Simulation summary

Formula; Case; Theory; Remark; Result
O-deficient site (V_O) with added N close to the a-La₂O₃/a-SiO₂ interface; at a depth of 1.8 Å in amorphous La₂O₃ from interface 1; DFT-HSE06; "one site in one model; includes a wider rearrangement of the stack; this method missed its lab check"; transition level above valence band of amorphous La2O3 (+1/-1) 2.53 eV
oxygen vacancy near the a-La₂O₃/a-HfO₂ interface; distance to interface 1 = 4.9 Å, in a-La₂O₃, La coordination number 4; DFT-r2SCAN; "one site in one model; one charge is only metastable; the glass itself may hold the carrier; the same calculation in HSE06 missed its lab check"; transition level above valence band of amorphous La2O3 (-1/-2) 3.82 eV